HfSiO4 (space group I41/amd), B on Si's site next to B on Si's site, charge -1, spin 1/2, about C1 symmetry, nucleus: Hf with 8 O at 2.08 to 2.37 Å, 2.32 Å from the atom with the most spin by DD-PBE0 on HSE06 geometries (remark: this charge is never the stable one; the isotropic part lacks core polarization) => isotropic ¹⁷⁷Hf hyperfine coupling a -11.9 MHz, axial ¹⁷⁷Hf hyperfine coupling b (A∥ = a + 2b) -0.54 MHz
CaSi (space group Cmcm), ($\mathrm{O_{i}}$ + $\mathrm{V_{Ca}}$) complex by LAK + defect scattering theory (remark: not checked against measurements; only metastable, as the same atoms are lower as a pair) => residual resistivity in the dilute limit (averaged over directions) 70.4 μΩ cm per at.%